crystal	space group	method	result
orthorhombic CrLi$_5$Cl$_8$	Cmmm, No. 65	r²SCAN+U	hole mass (along a) 4.0 m_e; hole mass (along c) 5.2 m_e; hole mass (along b) 8.6 m_e
orthorhombic TiTeSe$_4$	Imma, No. 74	r²SCAN+rVV10	hole mass (along c) 0.082 m_e; hole mass (along a) 0.17 m_e; hole mass (along b) 0.21 m_e